Simulation summary

Formula, Space group, System, Method, Minimum plasma energy over polarizations [eV], Spectral reflectance at 633 nm [%], Localised surface plasmon Q factor (−ε1/ε2) for 633 nm light, CIELAB lightness, a*, b* component in CIE L*a*b* color space
Al2Ga2Sr, I4/mmm, "wavelength: 633, thickness: 10", r2SCAN+rVV10, 2.87, 52, 0.00, 81, -5, -1